Computed values

Y2Zr2O7 (Fd-3m), +3.6% uniaxial strain along [001] / GGA-PBEsol / ΔE vs. the undeformed cell 13.14 meV/atom / stress along the uniaxial loading direction (positive for tension) 9.235 GPa